gas-phase reaction MoO2Br2 + cyclo[NHSiH2NHSiH2] → MoO(cyclo[NSiH2NHSiH2])(OH)Br2, second reactant: a molecular model of a silazane ring of two Si; surface modeled: silicon nitride / r²SCAN-D4//ωB97X-D3(BJ) (remark: not checked against measurements; a structure keeps a stray imaginary mode) / enthalpy of activation at 298 K (singlet pathway, from separated reactants): 83.9 kJ/mol
single Zn adatom on a pseudomorphic Zn bilayer on the Cu(111) surface / r²SCAN+rVV10 (remark: the added element's arrangement is assumed) / shortest adatom–Zn bond length at the global-minimum site: 2.78 Å / vertical adatom height in the most favourable adsorption site, referenced to the clean surface's outermost atom: 2.40 Å / net Bader charge at the lowest-energy adsorption site: 0.03 e / abs(ms) of the adatom from Hirshfeld partitioning, lowest-energy adsorption site: 0.00 μ_B / ΔE_hcp-fcc: 0.005 eV
amorphous In-Ga-Zn oxide (In:Ga:Zn = 1:3:6), O atom (neighbours Ga at 1.82 Å (which has 4 O), Ga at 1.87 Å (4 O), Zn at 2.01 Å (4 O); 2.41 Å from the defect) at interstitial H (charge -1; as H on metal; nearest metals Ga at 1.7 Å, Zn at 1.8 Å, Ga at 2.2 Å, Ga at 2.6 Å and In at 3.5 Å) / r2SCAN meta-GGA (remark: such values missed their lab check; a learned potential made the glass; usually not the lowest form at this charge) / electric quadrupole coupling constant C_Q of the O-17 nucleus: 5.16 MHz / ηQ: 0.17
the aqueous oxidation of the Ge-Ge bond of GeH2(OH)-GeH3 (a cluster model of germanium) by H2O2, 3 further explicit waters, etchant at 1 mol/L, multistep oxidation / PBE0-D3(BJ)/SMD//B3LYP-D4 (remark: this method missed its lab check; the change with temperature is unreliable; ωB97M-V's barriers for Ge and SiGe are far above those from measured etch rates) / log10(k_Eyring/s⁻¹) per bond at 80 °C with 1 mol/L etchant: -8.9
amorphous In-Ga oxide (In:Ga = 2:1), In atom (with a share of the trapped electrons; neighbours O at 2.10, 2.15, 2.25 and 2.27 Å; nearest metal Ga at 2.60 Å; 4.53 Å from the defect) at interstitial H (charge -1; as a hydroxyl; nearest metals Ga at 2.4 Å, In at 2.7 Å, In at 2.8 Å, In at 2.8 Å and In at 3.2 Å) / r²SCAN ΔSCF (remark: not checked against measurements; a learned potential made the glass; it may ionize in a larger cell; metals trap two of the electrons, and in HSE06 such forms are almost never as stable as charge +1; without the cell's charged background, about 0.2 eV higher per unit of positive charge) / In 3d core-level binding energy shift relative to the In average in the defect-free film: -0.51 eV
gaseous Zr(NMe2)2, name: bis(dimethylamido)zirconium / binary-encounter-Bethe (BEB) theory on Hartree-Fock orbitals with an ωB97M-V threshold (remark: not checked against measurements; its ionization threshold is unsure; Hartree-Fock's electronic state may differ from DFT's; a ground state's spin is unsure; spin-contaminated) / total electron impact ionisation cross-section at 50 eV: 20.2 Å² / total electron impact ionisation cross-section at 70 eV: 21.1 Å² / total electron impact ionisation cross-section at 100 eV: 20.3 Å² / total electron impact ionisation cross-section at 200 eV: 16.0 Å² / total electron impact ionisation cross-section at 500 eV: 9.31 Å² / total electron impact ionisation cross-section at 1000 eV: 5.63 Å²
formation of the CFCl2⁺/Cl⁻ ion pair in electron collisions with free CFCl3 molecules / ωB97M-V//ωB97X-D3(BJ) (remark: not checked against measurements) / 0 K thermochemical threshold energy: 7.75 eV
amorphous phase of In-Ga-Zn-O with 1:4:1 cation stoichiometry, O atom (neighbours Ga at 1.82 Å (which has 3 O), Ga at 1.85 Å (4 O), Zn at 2.10 Å (5 O); 3.15 Å from the defect) at an O vacancy (charge +1; the missing O was bonded to 3 Ga; nearest metals Ga at 1.7 Å, Ga at 1.9 Å, Ga at 2.6 Å, Zn at 3.4 Å and Ga at 3.4 Å) / HSE06 on r²SCAN geometries (remark: a learned potential made the glass; this form is never the stable one in HSE06) / s-orbital spin population in the atom's PAW sphere: 0.002 electrons / p-electron spin moment of the atom within its PAW sphere: 0.066 electrons
the gas-phase dissociative electron attachment e⁻ + B(OEt)2 → B(OEt) + OEt⁻ / CCSD(T)//ωB97X-D3(BJ) (remark: not checked against measurements) / 0 K thermochemical threshold energy: 1.89 eV
[SnCl4(OH)2]²⁻ anion in water, octahedral, singlet / ωB97M-V/SMD//B3LYP-D4 with no outer waters / highest occupied molecular orbital (HOMO) energy: -9.598 eV / E_LUMO (possibly a diffuse state): 0.177 eV / continuum-model energy of solvation: -723.9 kJ/mol / magnitude of the dipole moment with the center of mass as origin: 1.88 D
gaseous Hf(MeCp)Me(OMe)⁻, singlet, anion of: methoxo(methyl)(methylcyclopentadienyl)hafnium / ωB97M-V//ωB97X-D3(BJ) (remark: more diffuse functions might bind the anion more) / E(triplet) − E(singlet): 0.45 eV
gas-phase electron–CrOCl collision process yielding the CrCl⁺ fragment ion, a neutral O atom and 2 free electrons / r²SCAN-D4//ωB97X-D3(BJ) (remark: not checked against measurements) / 0 K thermochemical threshold energy: 13.69 eV
cubic (zinc blende) GaN with 2.08% cation substitution by Zn and 2.08% anion substitution by O, stress-free, one quasi-random Ga47ZnN47O cell / HSE06 on r²SCAN+rVV10 geometries (remark: not checked against measurements) / valence-band maximum relative to that of the wurtzite phase, aligned at the anions: 0.03 eV / shift of the conduction band minimum from its wurtzite-phase value, referenced to the anions: -0.19 eV
InGaZnO4 (space group P2/m), Ag on Ga's site, Ga and Zn ordered in rows, charge +1, spin 1/2, about Cs symmetry / r²SCAN on HSE06 geometries / summed spin population Σρ(Ag): 0.15 electrons / summed spin population Σρ(Ga): -0.01 electrons / summed spin population Σρ(In): 0.00 electrons / summed spin population Σρ(O): 0.80 electrons / summed spin population Σρ(Zn): 0.06 electrons
Zn-decorated (10-11)[1-210] symmetric tilt grain boundary in hcp Ru, substituting for Ru, 7.6 solute atoms per nm² / PBEsol + Landauer transport (remark: the same calculation in r2SCAN missed its lab check on pure metals' clean boundaries; may not be converged) / solute contribution to the specific grain boundary resistance: 0.197 fΩ m² / Sharvin-corrected specific resistance: 0.480 fΩ m² / mean electron reflectivity: 43.7 % / Landauer conductance per unit area: 0.9097 ×10¹⁵ S/m²
reaction MoOCl4* + Si* → MoOCl3* + SiCl* on Si-terminated Mo3Si(110) / harmonic transition-state theory on RPBE//rev-vdW-DF2 / log10 of the forward rate coefficient in s⁻¹ per surface site at 200 °C, for unit coverages of the reactants: 7.6 / log10 of the forward rate coefficient in s⁻¹ per surface site at 300 °C, for unit coverages of the reactants: 8.5 / log10 of the forward rate coefficient in s⁻¹ per surface site at 400 °C, for unit coverages of the reactants: 9.2 / log₁₀(k_−1/s⁻¹), reverse step, per site with θ = 1 for each reacting adsorbate, T = 300 °C: 5.7